DFT results

At the r2SCAN+rVV10 level, Cu(111) on LaInO3(010) (orthorhombic perovskite structure) shows an interfacial distance of 1.80 Å.
At the a dielectric-dependent hybrid with spin–orbit coupling level, the La$_{0.5}$Y$_{0.5}$InO$_{3}$/LaScO$_{3}$ heterojunction on a (001) K$_{0.5}$Ag$_{0.5}$NbO$_{3}$ substrate shows a VBO (La$_{0.5}$Y$_{0.5}$InO$_{3}$ relative to LaScO$_{3}$) of 0.186 eV, a calculated energy gap of La$_{0.5}$Y$_{0.5}$InO$_{3}$ of 4.883 eV and a calculated energy gap of LaScO$_{3}$ of 6.209 eV.
According to r2SCAN+rVV10 with HSE06 band edges, the KAs(010) (P2$_{1}$2$_{1}$2$_{1}$)/InP(110) (F$\bar{4}$3m) heterojunction has a VBO (KAs relative to InP) of 0.97 eV and a CBO (KAs relative to InP) of 0.93 eV.
According to r2SCAN+rVV10 with HSE06 band edges, the TlAsS$_{2}$(001) (P2$_{1}$/c)/AlAs(110) (F$\bar{4}$3m) heterojunction has a VBO (TlAsS$_{2}$ relative to AlAs) of -0.31 eV and a CBO (TlAsS$_{2}$ relative to AlAs) of -0.14 eV.
According to r2SCAN+rVV10, the AgInSe$_{2}$(110) (I$\bar{4}$2d)/AlInAs$_{2}$(100) (P$\bar{4}$m2) [zincblende (110)] interface has a work of separation of 1.36 J m-2, a shortest cross-interface distance d$_{min}$ of 2.41 Å and an interface dipole potential step of -0.04 eV.
According to r2SCAN+rVV10, the InP(110) (F$\bar{4}$3m)/CdSnP$_{2}$(110) (I$\bar{4}$2d) interface has a work of separation of 1.64 J m-2, a shortest cross-interface distance d$_{min}$ of 2.52 Å and an interface dipole potential step of -0.04 eV.
At the r²SCAN level, largely disordered RuSc on top of a-ZrO$_{2}$ (remark: a learned potential made the glass) shows a vacuum work function of the separated metal slab of 3.298 eV and an ideal work of separation with unrelaxed surfaces of 4.960 J m-2.
According to r2SCAN+rVV10, monolayer Bi2Se3 on PtTe has a work of separation without relaxation of 0.303 J m-2, an interlayer distance of 3.297 Å, a contact work function of 4.777 eV and a vacuum level (VL) shift due to the added sheet of 0.179 eV.